Calculated properties

Calculations on the reaction SiI2OCH(CH3)2* → CH3CH(CH3)O* + SiI2* on Si/Ti-terminated C54-TiSi2(131) (axes a < b < c) with harmonic transition-state theory on RPBE//rev-vdW-DF2 (remark: further bonds break past the saddle) yield a log10 of the forward rate constant in s⁻¹ (200 °C) of 8.2, a log10 of the forward rate constant in s⁻¹ (300 °C) of 9.0, a log10 of the forward rate constant in s⁻¹ (400 °C) of 9.6 and a log10 of the backward rate constant in s⁻¹ (300 °C, per site at unit coverages) of 4.2. With harmonic transition-state theory on optB88-vdW//rev-vdW-DF2, we obtain for the MoSi2(110) surface step MoO2I2(a) → MoOI2(a) + O(a) (tetragonal phase, Mo/Si-terminated) (remark: the same calculation in rev-vdW-DF2 missed its lab check on barriers; it probably has a faster way to split; no saddle, as the path falls straight to the products) a log10 of the forward rate constant in s⁻¹ (200 °C) of 10.4, a log10 of the forward rate constant in s⁻¹ (300 °C) of 10.7, a log10 of the forward rate constant in s⁻¹ (400 °C) of 10.8, a log10 of the backward rate constant in s⁻¹ (300 °C, per site at unit coverages) of 8.1 and a log10 of the reaction probability per collision from the gas (300 °C) of 0.0. Calculations on the reaction Al(CH3)3* → Al(CH3)2* + CH3* on Al/Ni-terminated NiAl(110) precovered with 3.0 (EtCp) per nm² (1.64 nm² cell) with harmonic transition-state theory on RPBE//rev-vdW-DF2 (remark: it may split as it lands; the saddle has no imaginary mode on a rigid slab; the layer rearranges into a higher form than its reference, and a lower one may exist; the reactant is unbound in this method, so this means little) yield a log10 of the forward rate constant in s⁻¹ (200 °C) of 5.8, a log10 of the forward rate constant in s⁻¹ (300 °C) of 6.8 and a log10 of the forward rate constant in s⁻¹ (400 °C) of 7.5. Calculations on the reaction NiCp(NO)* → Ni(NO)* + (Cp)* on Ni-terminated δ-Ni2Si(100) (axes b < a < c) precovered with 7.6 H per nm² (periodic surface cell of 1.05 square nanometres) with harmonic transition-state theory on RPBE//rev-vdW-DF2 (remark: the layer rearranges into a higher form than its reference, and a lower one may exist; the barrier may be too high, as the path starts above the reactants' lowest state; may be too fast, as any rise to the separated fragments isn't counted) yield a log10 of the forward rate constant in s⁻¹ (200 °C) of -6.8, a log10 of the forward rate constant in s⁻¹ (300 °C) of -3.4 and a log10 of the forward rate constant in s⁻¹ (400 °C) of -1.0. With harmonic transition-state theory on RPBE//rev-vdW-DF2, we obtain for the reaction Co(acac)2* + H* → Co(acac)* + Hacac* on Co/Si-terminated CoSi2(110) (Hacac: acetylacetone (enol), acac: acetylacetonate) (remark: a lower path, on which other bonds change too, may exist; only an estimate, as no saddle converged) a log10 of the forward rate constant in s⁻¹ (200 °C, per site at unit coverages) of -6.9, a log10 of the forward rate constant in s⁻¹ (300 °C, per site at unit coverages) of -3.4, a log10 of the forward rate constant in s⁻¹ (400 °C, per site at unit coverages) of -0.9 and a log10 of the backward rate constant in s⁻¹ (300 °C, per site at unit coverages) of -10.6. With harmonic transition-state theory on r²SCAN+rVV10//rev-vdW-DF2, we obtain for O2* dissociation to 2 O* on Ir(111) pre-covered with 7.8 Cl atoms/nm² (periodic surface cell of 1.03 square nanometres) (remark: the same calculation in rev-vdW-DF2 missed its lab check on clean surfaces' barriers; the layer rearranges into a higher form than its reference, and a lower one may exist; the search may have missed a lower arrangement of the layer) a log10 of the forward rate constant in s⁻¹ (200 °C) of 10.5, a log10 of the forward rate constant in s⁻¹ (300 °C) of 11.0, a log10 of the forward rate constant in s⁻¹ (400 °C) of 11.3 and a log10 of the backward rate constant in s⁻¹ (300 °C, per site at unit coverages) of -2.2. Calculations on the surface reaction CH3I* → CH3* + I* over ZrSi2(021), Si-terminated, axes c < a < b with harmonic transition-state theory on rev-vdW-DF2 (remark: this method missed its lab check on barriers) yield a log10 of the forward rate constant in s⁻¹ (200 °C) of 6.3, a log10 of the forward rate constant in s⁻¹ (300 °C) of 7.4, a log10 of the forward rate constant in s⁻¹ (400 °C) of 8.2, a log10 of the backward rate constant in s⁻¹ (300 °C, per site at unit coverages) of -11.0 and a log10 of the reaction probability per collision from the gas (300 °C) of -1.8. With harmonic transition-state theory on RPBE//rev-vdW-DF2, we obtain for the reaction TiO(CH3CH(CH3)O)3* → Ti(CH3CH(CH3)O)3* + O* on N/Ti-terminated TiN(100) a log10 of the forward rate constant in s⁻¹ (200 °C) of -8.0, a log10 of the forward rate constant in s⁻¹ (300 °C) of -4.1 and a log10 of the forward rate constant in s⁻¹ (400 °C) of -1.4. Calculations on the reaction Ru(acac)(CO)2* → Ru(CO)2* + acac* on Al/Ru-terminated RuAl(110) (acac: acetylacetonate) with harmonic transition-state theory on optB88-vdW//rev-vdW-DF2 (remark: the same calculation in rev-vdW-DF2 missed its lab check on barriers; DFT didn't follow the whole path) yield a log10 of the forward rate constant in s⁻¹ (200 °C) of 3.1, a log10 of the forward rate constant in s⁻¹ (300 °C) of 4.7, a log10 of the forward rate constant in s⁻¹ (400 °C) of 5.9 and a log10 of the backward rate constant in s⁻¹ (300 °C, per site at unit coverages) of 4.7. Calculations on the reaction Si2H6* → SiH3SiH2* + H* on Si-terminated IrSi(011) (axes b < a < c) precovered with 2.5 CH2CHCH2 per nm² (periodic surface cell of 1.57 square nanometres) with harmonic transition-state theory on r²SCAN+rVV10//rev-vdW-DF2 (remark: the same calculation in rev-vdW-DF2 missed its lab check on clean surfaces' barriers; it may split as it lands; the saddle has no imaginary mode on a rigid slab; the saddle is mainly another motion than the bond's breaking) yield a log10 of the forward rate constant in s⁻¹ (200 °C) of 9.4, a log10 of the forward rate constant in s⁻¹ (300 °C) of 9.7 and a log10 of the forward rate constant in s⁻¹ (400 °C) of 10.0. Calculations on the reaction Al(CH3CH(CH2)CH3)(iPr-amd)* → Al(iPr-amd)* + CH3CH(CH2)CH3* on Al/Cu-terminated θ-CuAl2(101) (iPr-amd: N,N'-diisopropylacetamidinate) with harmonic transition-state theory on RPBE//rev-vdW-DF2 yield a log10 of the forward rate constant in s⁻¹ (200 °C) of 9.5, a log10 of the forward rate constant in s⁻¹ (300 °C) of 10.2, a log10 of the forward rate constant in s⁻¹ (400 °C) of 10.8 and a log10 of the backward rate constant in s⁻¹ (300 °C, per site at unit coverages) of 6.2. With harmonic transition-state theory on r²SCAN+rVV10//rev-vdW-DF2, we obtain for the reaction Rh(acac)(CO)2* → Rh(CO)2* + acac* on Rh(211) precovered with 5.6 CH3 per nm² (1.78 nm² cell, acac: acetylacetonate) (remark: the same calculation in rev-vdW-DF2 missed its lab check on clean surfaces' barriers; the slab's lower magnetic state isn't used; may be too fast, as any rise to the separated fragments isn't counted) a log10 of the forward rate constant in s⁻¹ (200 °C) of 8.7, a log10 of the forward rate constant in s⁻¹ (300 °C) of 9.3, a log10 of the forward rate constant in s⁻¹ (400 °C) of 9.8 and a log10 of the reaction probability per collision from the gas (300 °C, if the layer doesn't block it) of 0.0.